Calculated properties

Calculations on BaPd4F12 (Im-3m) with DFT (r2SCAN) yield an average QTAIM atomic volume of Ba of 21.4 Å3, an average QTAIM atomic volume of Pd of 13.5 Å3 and an average QTAIM atomic volume of F of 14.4 Å3.

With DFT (r2SCAN), we obtain for Fe3Ni2 (R-3m) a Fe-3d N(E_F) per eV per Fe atom of 0.89 and a Ni-3d N(E_F) per eV per Ni atom of 0.86.